Calculated properties

compound; system; functional; remark; shortest H–O distance between the molecule and the surface (H in the molecule, O in the surface) [Å]; z-position of the precursor Ru relative to the top heavy atom of the undisturbed layer [Å]; Bader charge of the adsorbate [e]
a-SiO2 (4.1 OH/nm²); "(benzene)(1,3-cyclohexadiene)ruthenium adsorbed on a full inhibitor layer of bis(dimethylamino)dimethylsilane (bound by SiMe2(NMe2)2 + H* → SiC4H12N* + C2H7N; 2.1 per nm²), less one molecule per cell,, 1.45 nm² surface unit cell"; r2SCAN+rVV10; "one patch of a glass that a learned potential made; the reference layer relaxed to a lower form; the slab has a lower form"; 2.38; 0.0; 0.01